Compound	Symmetry	Method	Result
tetragonal Y$_2$Pt$_4$InAl$_3$	P$\bar{4}$m2, #115	DFT (r2SCAN)	4d orbital population per Y atom (occupied states) 1.9; occupied Y 4d band centre relative to E$_F$ -2.69 eV; 5d orbital population per Pt atom (occupied states) 9.0; occupied Pt 5d band centre relative to E$_F$ -3.91 eV; 5s orbital population per In atom (occupied states) 1.0; occupied In 5s band centre relative to E$_F$ -6.53 eV
monoclinic PtAlTe$_4$	C2/m, #12	r2SCAN+rVV10	5d orbital population per Pt atom (occupied states) 8.9; occupied Pt 5d band centre relative to E$_F$ -3.99 eV; 3p orbital population per Al atom (occupied states) 2.0; 5s orbital population per Te atom (occupied states) 1.8; occupied Te 5s band centre relative to E$_F$ -11.27 eV; 5p orbital population per Te atom (occupied states) 4.2